Computed values

## TaNbN2 (Pm, monoclinic)
PET-OMAD-S (machine-learned potential) results
remark: without LO-TO splitting
highest-frequency Γ mode without LO–TO splitting: 573 cm^-1